Within PBEsol, Y3ScPt4Bi4 [P-43m] is found to have a G$_{Hill}$ of 46.43 GPa, an E$_{VRH}$ of 120.9 GPa, a maximum phonon frequency at Γ (simulation cell) of 204.1 cm-1, a ΔE$_{mix}$ vs. F$\bar{4}$3m YPtBi and F$\bar{4}$3m ScPtBi of 5.785 meV per atom, a Poisson's ratio from the Hill-averaged bulk and shear moduli of 0.302 and a polycrystalline longitudinal sound velocity of 3.833 km/s.